DFT results

Cd2Sn2AsP3 (space group C2, no. 5) by r2SCAN+rVV10 and r2SCAN -> longitudinal piezoelectric e constant maximised over direction 0.10 C m⁻², longitudinal d_max 1.2 pC/N, highest piezoelectric d constant for shear deformation 2.8 pC/N, magnitude of the hydrostatic piezoelectric strain constant 0.2 pC/N, maximum longitudinal piezoelectric voltage coefficient g33* 9.9 mV m/N, maximum thickness-mode electromechanical coupling coefficient k_t² 0.1 %